When LiRbH$_{2}$Br$_{3}$Cl (P1) is calculated with PET-MAD-S 1.6 (machine-learned potential), the formation energy per atom is -1.20 eV per atom.
We ran optB88-vdW on a (100) film of Y2HfGa2 (about 14 Å thick (on the ordered crystal's own axes), with Pb for the outermost Ga) and found that its DOS within ~0.2 eV of E$_{F}$ is 1.071 states/eV per atom.
We ran BEEF-vdW on a neutral vacant Ni site (site 3 of 3) in Ni$_{2}$Pt$_{3}$Co (C2/m) (simulation box of 36 atoms) (remark: doubtful) and found that its net spin magnetic moment per cell is 25.88 μ_B.
When a (010)-oriented Sn$_{2}$InPd$_{2}$RhY$_{3}$ surface (Amm2) (film thickness 13.3 Å) is calculated with SOGGA (remark: doubtful), the DOS within ~0.2 eV of E$_{F}$ is 0.482 states/eV per atom.